Calculations on AgAuGa2Se8 (P-1, no. 2) with DFT (LDA) yield a calculated band gap of 0.0 eV.

With DFT-PBEsol, we obtain for Ti2Cu3 (P4/nmm, no. 129) ([100]–[001] shear strain: +1.12%) a calculated band gap of 0.0 eV.

Calculations on Mo3Ir2Cu3 (R32, no. 155) with DFT-PBEsol yield a volume of 14 A^3/atom.

Calculations on TiSe2 (P6_3mc, no. 186) with MS1 yield an average DOS within approximately ±0.2 eV of the Fermi level of 0.233 states/eV per atom.

Calculations on La2PdAs2 (P63/mmc) (at 1.5 GPa) with PET-OMat-S (machine-learned potential) yield a volume of 25 A^3/atom.

With PET-OMat-S (machine-learned potential), we obtain for InB5PSb5 (P3m1, no. 156) an E_f of 0.3 eV/atom.

Calculations on CsSrBi (P4/nmm, no. 129) (pressure: 3 GPa) with PET-OMat-S (machine-learned potential) yield a volume of 44 A^3/atom.

Calculations on Lu4NO3 (Pm-3m, no. 221) with SevenNet-l3i5 (machine-learned potential) yield an E_f of -2.7 eV/atom.

With SevenNet-0 (machine-learned potential), we obtain for ordered Sc0.2In0.4Ga0.4N (Immm, no. 71) a volume of 12 A^3/atom.

Calculations on SiSbTe3 (Cm, no. 8) with r²SCAN+rVV10 yield a volume of 29 A^3/atom.

Calculations on PtSn2V2S10 (P-3m1, no. 164) with r²SCAN+D3(BJ) (remark: doubtful: the average over energy may be far from the value at the Fermi level itself, and can even change the other way) yield an average DOS within approximately ±0.4 eV of the Fermi level of 0.342 states/eV per atom.

With AM05, we obtain for corundum-type V2O3 (R-3c, no. 167) an average DOS within approximately ±0.2 eV of the Fermi level of 0.713 states/eV per atom, an electron spin polarization in an energy window around EF of 55.89 % and a highest spin moment of any atom of 1.154 μB. As measured, it has an ordered moment of 1.2 μB (for V).